[RPBE//rev-vdW-DF2] reaction iPr-dad* → 2 CH3CH(CH3)NCH* on Al/Ni-terminated NiAl(110), iPr-dad: 1,4-diisopropyl-1,4-diazabutadiene (remark: not checked against measurements): reaction energy relative to isolated adsorbed species, without coadsorbate interactions = 0.07 eV
[optB88-vdW//r2SCAN+rVV10] clean ruthenium (0001) surface, reaction OctSH → C8H17S* + H* (by C-H scission; OctSH = 1-octanethiol), in-plane cell area 1.57 nm² (remark: not checked against measurements): energy change from isolated reactants to adsorbed products, surface annealed = -2.24 eV
[optB88-vdW//r2SCAN+rVV10] OH-terminated amorphous SiO2 (4.1 OH nm⁻²), reaction O-[C2H6ClSi]* + Ru(EtCp)2 → O-Ru(EtCp)* + [C2H6ClSi]EtCp (Ru(EtCp)2 = bis(ethylcyclopentadienyl)ruthenium) at a full inhibitor layer of dichlorodimethylsilane (bound by SiMe2Cl2 + H* → SiC2H6Cl* + HCl; 2.8 per nm²), less one molecule per cell,, in-plane cell area 1.45 nm² (remark: not checked against measurements; one patch of a glass that a learned potential made; the slab has a lower form): net reaction energy with reactants and products at infinite separation = 2.98 eV
[RPBE//rev-vdW-DF2] MoH2* → MoH* + H* on Mo(111) (remark: this method puts whole depositions too far uphill): reaction energy relative to isolated adsorbed species, without coadsorbate interactions = 0.11 eV
[optB88-vdW//r2SCAN+rVV10] OH-terminated amorphous HfO2 (6.7 OH nm⁻²), reaction [CH3S]* + HfCp(NMe2)3 → NMe2* + [CH3S]Hf(C5H5)(NMe2)2 (HfCp(NMe2)3 = (cyclopentadienyl)tris(dimethylamido)hafnium) at a full inhibitor layer of methanethiol (bound by MeSH + OH* → CH3S* + H2O; 3.3 per nm²), in-plane cell area 1.19 nm² (remark: not checked against measurements; one patch of a glass that a learned potential made): ΔE_rxn (separated reactants → adsorbed products) = -1.10 eV, net reaction energy with reactants and products at infinite separation = -0.11 eV
[r2SCAN+rVV10] clean Si(001)-2×1, reaction Si3H8(g) → SiH(SiH3)2* + H* (dissociative adsorption; SiH(SiH3)2 goes to the Ge atom and H to the Si atom) at neighbouring atoms of two dimers in one row (bare Si and bare Ge), 2.36 nm² cell (remark: not checked against measurements; a state with two lone dangling bonds may have a lower, spin-polarized form): energy of the product relative to the separated reactants = -2.15 eV
[rev-vdW-DF2] reaction MoCl5* + H* → MoCl4* + HCl* on Si-terminated Mo3Si(110) (remark: this method puts whole depositions too far uphill): reaction energy relative to isolated adsorbed species, without coadsorbate interactions = 0.44 eV
[r2SCAN+rVV10] a-WO3 with 4.1 OH/nm² (W native oxide model), reaction Ru(tmm)(CO)3 → Ru(tmm)(CO)2* + CO (Ru(tmm)(CO)3 = tricarbonyl(trimethylenemethane)ruthenium) at a full inhibitor layer of acetic acid (bound by AcOH + OH* → C2H3O2* + H2O; 3.4 per nm²), in-plane cell area 1.46 nm² (remark: not checked against measurements; one patch of a glass that a learned potential made): ΔE_rxn (separated reactants → adsorbed products) = 0.59 eV, net reaction energy with reactants and products at infinite separation = 0.92 eV
[rev-vdW-DF2] elementary step SiH3SiH2SiH2* → SiH2SiH2* + SiH3* over the Si termination of hexagonal MoSi2(10-11) (remark: not checked against measurements; a bond is so stretched that an adsorbate may be little more than its pieces): reaction energy relative to isolated adsorbed species, without coadsorbate interactions = -0.94 eV
[r2SCAN+rVV10//rev-vdW-DF2] *Ta(NH)F5 → *Ta(HF)NF4 on ε-TaN(10-11) (N-terminated) (remark: this method puts whole depositions too far uphill): reaction energy relative to isolated adsorbed species, without coadsorbate interactions = 2.15 eV
[RPBE//r2SCAN+rVV10] bare TiN(100) slab, reaction HfCp(NMe2)3 → C11H22HfN3* + H* (by C-H scission, with the H going to the surface's N; HfCp(NMe2)3 = (cyclopentadienyl)tris(dimethylamido)hafnium), in-plane cell area 1.16 nm² (remark: not checked against measurements): energy change from isolated reactants to adsorbed products, surface annealed = 2.57 eV
[optB88-vdW//rev-vdW-DF2] CHNH* -> HCN* + H* on PtSi(011) with Si termination, in the b < a < c setting (remark: not checked against measurements): reaction energy relative to isolated adsorbed species, without coadsorbate interactions = -0.11 eV
[optB88-vdW//rev-vdW-DF2] SiH2N(CH3)2* → SiHN(CH3)2* + H* on W(110) (remark: not checked against measurements): reaction energy relative to isolated adsorbed species, without coadsorbate interactions = -0.26 eV
[optB88-vdW//rev-vdW-DF2] N(CH3)3 loss from AlH(N(CH3)3)* to give AlH* + N(CH3)3* on iridium (111) (remark: this method puts whole depositions too far uphill; a bond is so stretched that an adsorbate may be little more than its pieces): reaction energy relative to isolated adsorbed species, without coadsorbate interactions = 0.41 eV
[r2SCAN+rVV10//rev-vdW-DF2] elementary step CCHCHCHCC* + * → CHCHCHC* + C2* on tetragonal WSi2(112) with Si termination (remark: not checked against measurements): reaction energy relative to isolated adsorbed species, without coadsorbate interactions = 0.79 eV
[r2SCAN+rVV10//rev-vdW-DF2] reaction NH3* + I* → NH2* + HI* on Al-terminated Al3Ti(110) (remark: not checked against measurements): reaction energy relative to isolated adsorbed species, without coadsorbate interactions = 1.15 eV
[rev-vdW-DF2] CH2C(O)CHC(C)O* → CHC(O)CHC(C)O* + H* on Rh(211) (remark: not checked against measurements): reaction energy relative to isolated adsorbed species, without coadsorbate interactions = 0.17 eV
[r2SCAN+rVV10] H-terminated Si(100)-(2×1), one H per surface dimer atom, reaction Si-H* + TiBr4 → Si-TiBr3* + HBr, in-plane cell area 1.18 nm² (remark: not checked against measurements): ΔE_rxn (separated reactants → adsorbed products) = 0.95 eV, net reaction energy with reactants and products at infinite separation = 1.15 eV, desorption energy E_des of the gas-phase product = 0.20 eV
[r2SCAN+rVV10//rev-vdW-DF2] splitting of adsorbed SiC into C and Si adatoms on Al/Rh-terminated RhAl(110) (remark: not checked against measurements): reaction energy relative to isolated adsorbed species, without coadsorbate interactions = 0.34 eV
[RPBE//rev-vdW-DF2] the reaction AlH(N(CH3)2)2* → Al(N(CH3)2)2* + H* on Al-terminated Al3Ta(110) (remark: this method puts whole depositions too far uphill): reaction energy relative to isolated adsorbed species, without coadsorbate interactions = 0.70 eV
[rev-vdW-DF2] the reaction CH3C(N)CH2O* → CH3C(N)CHO* + H* on Cu(111) (remark: not checked against measurements): reaction energy relative to isolated adsorbed species, without coadsorbate interactions = 0.16 eV
[RPBE//rev-vdW-DF2] surface reaction SiF3_ads → SiF2_ads + F_ads on C54-type TiSi2(131) terminated by both Si and Ti atoms (axis convention a < b < c) (remark: not checked against measurements): reaction energy relative to isolated adsorbed species, without coadsorbate interactions = -0.53 eV
[HSE06-D3(BJ)//r2SCAN+rVV10] hydroxylated m-ZrO2(-111) with 4.5 bridging OH/nm², reaction C4H12NSi* + H2O → C4H13NOSi + H* at a full inhibitor layer of bis(dimethylamino)dimethylsilane (bound by SiMe2(NMe2)2 + H* → SiC4H12N* + C2H7N; 2.3 per nm²), in-plane cell area 1.33 nm² (remark: r2SCAN+rVV10 missed its lab check on layers' densities and losses): ΔE_rxn (separated reactants → adsorbed products) = -0.09 eV, net reaction energy with reactants and products at infinite separation = 1.37 eV, annealed-surface reaction energy, separated reactants to separated products = 1.21 eV, desorption energy E_des of the gas-phase product = 1.46 eV
[ωB97M-V//r2SCAN+rVV10] β-Si3N4(0001) terminated with 6.0 NH2/nm² and 6.0 NH/nm², etch step (*N)2(*NH)Si(NH2) + HBr(g) → (*N)2(*NH)SiBr + NH3(g) (HBr replacing NH2), 1.50 nm² slab cell (remark: not checked against measurements): reaction energy ΔE = E(separated products) − E(separated reactants) = -0.43 eV, reaction energy before product desorption, relative to the separated reactants = -0.70 eV, desorption energy of the product molecule = 0.27 eV